Computed values

formula & space group & method & result \\
\hline
Sr$_3$Ir intermetallic & #63 & r²SCAN+rVV10 & sliding energy barrier 12.39 meV/Å^2; interlayer slip barrier (harder-to-shear interface if there are two) 12.39 meV/Å^2 \\
AgMnP$_2$S$_6$ & #5 & r²SCAN+rVV10 & sliding energy barrier 1.39 meV/Å^2; interlayer slip barrier (harder-to-shear interface if there are two) 1.39 meV/Å^2 \\
Cl$_2$Gd$_2$N & #164 & r²SCAN+rVV10 & sliding energy barrier 1.13 meV/Å^2 \\
ScTa2S6 & C2/m & r²SCAN+D4 & sliding energy barrier 2.03 meV/Å^2; interlayer slip barrier (harder-to-shear interface if there are two) 2.03 meV/Å^2 \\
trigonal IrTe$_2$ & - & r²SCAN+D4 & sliding energy barrier 14.41 meV/Å^2; interlayer slip barrier (harder-to-shear interface if there are two) 14.41 meV/Å^2 \\
1T-Se$_2$Sn & #164 & r²SCAN+rVV10 & sliding energy barrier 2.14 meV/Å^2; interlayer slip barrier (harder-to-shear interface if there are two) 2.14 meV/Å^2 \\
PbSe$_3$ (lead selenide) & #11 & optB86b-vdW & sliding energy barrier 28.99 meV/Å^2; interlayer slip barrier (harder-to-shear interface if there are two) 28.99 meV/Å^2 \\
SeSi & #62 & r²SCAN+D4 & sliding energy barrier 8.69 meV/Å^2; interlayer slip barrier (harder-to-shear interface if there are two) 8.69 meV/Å^2 \\